Simulation summary

We ran r2SCAN on YCuGe in P63/mmc and found that its EFG tensor eigenvalue Vzz for Ge is 0.51 ×10²¹ V/m², its Ge quadrupolar asymmetry parameter ηQ is 0.00, its magnitude of CQ(Ge) is 2.41 MHz and its highest-frequency Ge NQR line is 0.402 MHz.
When TlCuHgBr4 in P21/m is calculated with r2SCAN+rVV10, the EFG tensor eigenvalue Vzz for Tl is 6.76 ×10²¹ V/m², the Tl quadrupolar asymmetry parameter ηQ is 0.56, the EFG tensor eigenvalue Vzz for Cu is 6.71 ×10²¹ V/m², the Cu quadrupolar asymmetry parameter ηQ is 0.33, the magnitude of CQ(Cu) is 35.7 MHz and the highest-frequency Cu NQR line is 18.2 MHz.
When RbPbScCl6 in P-31c is calculated with r2SCAN+rVV10, the EFG tensor eigenvalue Vzz for Rb is 0.103 ×10²¹ V/m², the Rb quadrupolar asymmetry parameter ηQ is 0.00, the magnitude of CQ(Rb) is 0.333 MHz, the highest-frequency Rb NQR line is 0.167 MHz, the EFG tensor eigenvalue Vzz for Pb is 6.89 ×10²¹ V/m² and the Pb quadrupolar asymmetry parameter ηQ is 0.00.
We ran r2SCAN+rVV10 on Ho6CoTe2 in P-62m and found that its EFG tensor eigenvalue Vzz for Co is 6.20 ×10²¹ V/m², its Co quadrupolar asymmetry parameter ηQ is 0.00, its magnitude of CQ(Co) is 63.0 MHz, its highest-frequency Co NQR line is 13.5 MHz, its EFG tensor eigenvalue Vzz for Te is -9.23 ×10²¹ V/m² and its Te quadrupolar asymmetry parameter ηQ is 0.00.
We ran r2SCAN on La3Zn2Sn in P-3m1 and found that its EFG tensor eigenvalue Vzz for Sn is 1.35 ×10²¹ V/m² and its Sn quadrupolar asymmetry parameter ηQ is 0.00.
We ran r2SCAN on Zr3MnGa3Ge2 in P-62m and found that its EFG tensor eigenvalue Vzz for Ge is -7.23 ×10²¹ V/m², its Ge quadrupolar asymmetry parameter ηQ is 0.02, its magnitude of CQ(Ge) is 34.2 MHz and its highest-frequency Ge NQR line is 5.71 MHz.
When Zr2TiAgN in P4/mmm is calculated with r2SCAN, the EFG tensor eigenvalue Vzz for Zr is -11.6 ×10²¹ V/m², the Zr quadrupolar asymmetry parameter ηQ is 0.11, the magnitude of CQ(Zr) is 49.6 MHz, the highest-frequency Zr NQR line is 14.8 MHz, the EFG tensor eigenvalue Vzz for Ti is -9.13 ×10²¹ V/m² and the Ti quadrupolar asymmetry parameter ηQ is 0.00.
When ZnAu2O4 in I41/amd is calculated with r2SCAN, the EFG tensor eigenvalue Vzz for Zn is 1.10 ×10²¹ V/m², the Zn quadrupolar asymmetry parameter ηQ is 0.00, the magnitude of CQ(Zn) is 3.25 MHz, the highest-frequency Zn NQR line is 0.975 MHz, the EFG tensor eigenvalue Vzz for O is -16.1 ×10²¹ V/m² and the O quadrupolar asymmetry parameter ηQ is 0.04.
When RhSn4 in P3121 is calculated with r2SCAN, the EFG tensor eigenvalue Vzz for Rh is 1.49 ×10²¹ V/m² and the Rh quadrupolar asymmetry parameter ηQ is 0.79.
When Sc2SnTe in I41/amd is calculated with r2SCAN+rVV10, the EFG tensor eigenvalue Vzz for Sc is -2.03 ×10²¹ V/m², the Sc quadrupolar asymmetry parameter ηQ is 0.94, the magnitude of CQ(Sc) is 10.8 MHz, the highest-frequency Sc NQR line is 2.09 MHz, the EFG tensor eigenvalue Vzz for Sn is -1.88 ×10²¹ V/m² and the Sn quadrupolar asymmetry parameter ηQ is 0.00.
When KDyMo2O8 in Pbcn is calculated with r2SCAN, the EFG tensor eigenvalue Vzz for K is 1.39 ×10²¹ V/m², the K quadrupolar asymmetry parameter ηQ is 0.47, the magnitude of CQ(K) is 2.03 MHz, the highest-frequency K NQR line is 1.05 MHz, the EFG tensor eigenvalue Vzz for Mo is -8.69 ×10²¹ V/m² and the Mo quadrupolar asymmetry parameter ηQ is 0.41.
When rossite (CaV2O6·4H2O) is calculated with r2SCAN, the EFG tensor eigenvalue Vzz for Ca is -1.44 ×10²¹ V/m², the Ca quadrupolar asymmetry parameter ηQ is 0.97, the magnitude of CQ(Ca) is 1.42 MHz and the highest-frequency Ca NQR line is 0.274 MHz.
We ran r2SCAN+U on PbCdMnF6 in P-31c and found that its EFG tensor eigenvalue Vzz for Pb is 0.42 ×10²¹ V/m², its Pb quadrupolar asymmetry parameter ηQ is 0.00, its EFG tensor eigenvalue Vzz for Cd is 4.67 ×10²¹ V/m², its Cd quadrupolar asymmetry parameter ηQ is 0.00, its EFG tensor eigenvalue Vzz for Mn is 1.49 ×10²¹ V/m² and its Mn quadrupolar asymmetry parameter ηQ is 0.00.
When BaPdZnGe2 in I-4m2 is calculated with r2SCAN, the EFG tensor eigenvalue Vzz for Ge is 7.96 ×10²¹ V/m², the Ge quadrupolar asymmetry parameter ηQ is 0.08, the magnitude of CQ(Ge) is 37.7 MHz and the highest-frequency Ge NQR line is 6.28 MHz.
When HfTe4Br6 in P-1 is calculated with r2SCAN+rVV10, the EFG tensor eigenvalue Vzz for Hf is -7.15 ×10²¹ V/m², the Hf quadrupolar asymmetry parameter ηQ is 0.10, the magnitude of CQ(Hf) is 582 MHz and the highest-frequency Hf NQR line is 125 MHz.
We ran r2SCAN+rVV10 on Y3ZrSb4 in Cmmm and found that its EFG tensor eigenvalue Vzz for Zr is 1.07 ×10²¹ V/m², its Zr quadrupolar asymmetry parameter ηQ is 0.15, its magnitude of CQ(Zr) is 4.54 MHz and its highest-frequency Zr NQR line is 1.36 MHz.
When V2SiO4 in Fd-3m is calculated with r2SCAN+U, the EFG tensor eigenvalue Vzz for O is 6.78 ×10²¹ V/m², the O quadrupolar asymmetry parameter ηQ is 0.05, the magnitude of CQ(O) is 4.20 MHz and the highest-frequency O NQR line is 1.26 MHz.
We ran r2SCAN+U on TlPu(CO3)2 in C2/c and found that its EFG tensor eigenvalue Vzz for Tl is -3.57 ×10²¹ V/m², its Tl quadrupolar asymmetry parameter ηQ is 0.76, its EFG tensor eigenvalue Vzz for C is 2.82 ×10²¹ V/m² and its C quadrupolar asymmetry parameter ηQ is 0.19.
We ran r2SCAN on Y2PdZn16 in R3m and found that its EFG tensor eigenvalue Vzz for Pd is -0.50 ×10²¹ V/m², its Pd quadrupolar asymmetry parameter ηQ is 0.00, its magnitude of CQ(Pd) is 7.94 MHz and its highest-frequency Pd NQR line is 2.38 MHz.
When C7H5Cl2FN2O3 in P-1 is calculated with r2SCAN+rVV10, the EFG tensor eigenvalue Vzz for F is 26.9 ×10²¹ V/m² and the F quadrupolar asymmetry parameter ηQ is 0.19.
We ran r2SCAN on Rh4Zn3Sn in R-3m and found that its EFG tensor eigenvalue Vzz for Sn is 0.10 ×10²¹ V/m² and its Sn quadrupolar asymmetry parameter ηQ is 0.00.
We ran r2SCAN on La2Y3Au4 in P21/c and found that its EFG tensor eigenvalue Vzz for La is 7.65 ×10²¹ V/m², its La quadrupolar asymmetry parameter ηQ is 0.59, its magnitude of CQ(La) is 38.1 MHz and its highest-frequency La NQR line is 7.86 MHz.
We ran r2SCAN on Ru2HfIn in P4/mmm and found that its EFG tensor eigenvalue Vzz for Ru is -4.91 ×10²¹ V/m², its Ru quadrupolar asymmetry parameter ηQ is 0.23, its magnitude of CQ(Ru) is 54.6 MHz, its highest-frequency Ru NQR line is 16.2 MHz, its EFG tensor eigenvalue Vzz for Hf is -3.65 ×10²¹ V/m² and its Hf quadrupolar asymmetry parameter ηQ is 0.00.
We ran r2SCAN+rVV10 on Na3BaSr2BiSb2 in Amm2 and found that its EFG tensor eigenvalue Vzz for Sb is 2.59 ×10²¹ V/m², its Sb quadrupolar asymmetry parameter ηQ is 0.46, its magnitude of CQ(Sb) is 34.0 MHz and its highest-frequency Sb NQR line is 9.83 MHz.
We ran r2SCAN+U on LaNpF6 in Amm2 and found that its EFG tensor eigenvalue Vzz for La is 2.34 ×10²¹ V/m², its La quadrupolar asymmetry parameter ηQ is 0.74, its magnitude of CQ(La) is 11.7 MHz and its highest-frequency La NQR line is 2.35 MHz.
We ran r2SCAN on HfGe(BO3)2 in R-3 and found that its EFG tensor eigenvalue Vzz for Ge is -1.33 ×10²¹ V/m², its Ge quadrupolar asymmetry parameter ηQ is 0.00, its magnitude of CQ(Ge) is 6.32 MHz, its highest-frequency Ge NQR line is 1.05 MHz, its EFG tensor eigenvalue Vzz for Hf is -6.92 ×10²¹ V/m² and its Hf quadrupolar asymmetry parameter ηQ is 0.00.
When Ba2SrGaO in P4/mmm is calculated with r2SCAN+rVV10, the EFG tensor eigenvalue Vzz for Ba is -11.0 ×10²¹ V/m², the Ba quadrupolar asymmetry parameter ηQ is 0.27, the magnitude of CQ(Ba) is 62.6 MHz, the highest-frequency Ba NQR line is 31.7 MHz, the EFG tensor eigenvalue Vzz for Sr is -14.2 ×10²¹ V/m² and the Sr quadrupolar asymmetry parameter ηQ is 0.00.
We ran r2SCAN+U on Ba2YNpO6 in C2/m and found that its EFG tensor eigenvalue Vzz for Ba is -6.04 ×10²¹ V/m², its Ba quadrupolar asymmetry parameter ηQ is 0.63, its magnitude of CQ(Ba) is 34.5 MHz, its highest-frequency Ba NQR line is 18.3 MHz, its EFG tensor eigenvalue Vzz for Y is -1.62 ×10²¹ V/m² and its Y quadrupolar asymmetry parameter ηQ is 0.25.
We ran r2SCAN on V2FePt in P4/mmm and found that its EFG tensor eigenvalue Vzz for V is -1.14 ×10²¹ V/m², its V quadrupolar asymmetry parameter ηQ is 0.09, its magnitude of CQ(V) is 1.43 MHz, its highest-frequency V NQR line is 0.306 MHz, its EFG tensor eigenvalue Vzz for Fe is -4.18 ×10²¹ V/m² and its Fe quadrupolar asymmetry parameter ηQ is 0.00.
When Ra2OI2 in Ibam is calculated with r2SCAN+rVV10, the EFG tensor eigenvalue Vzz for I is 5.78 ×10²¹ V/m², the I quadrupolar asymmetry parameter ηQ is 0.54, the magnitude of CQ(I) is 96.2 MHz and the highest-frequency I NQR line is 27.5 MHz.
When BaSiN2 in Pnma is calculated with r2SCAN, the EFG tensor eigenvalue Vzz for Ba is 11.1 ×10²¹ V/m², the Ba quadrupolar asymmetry parameter ηQ is 0.86, the magnitude of CQ(Ba) is 63.4 MHz, the highest-frequency Ba NQR line is 35.4 MHz, the EFG tensor eigenvalue Vzz for Si is -0.84 ×10²¹ V/m² and the Si quadrupolar asymmetry parameter ηQ is 0.39.
We ran r2SCAN on SnSi2As4 in P-42m and found that its EFG tensor eigenvalue Vzz for Sn is -2.72 ×10²¹ V/m², its Sn quadrupolar asymmetry parameter ηQ is 0.00, its EFG tensor eigenvalue Vzz for Si is 0.33 ×10²¹ V/m², its Si quadrupolar asymmetry parameter ηQ is 0.66, its EFG tensor eigenvalue Vzz for As is -9.32 ×10²¹ V/m² and its As quadrupolar asymmetry parameter ηQ is 0.03.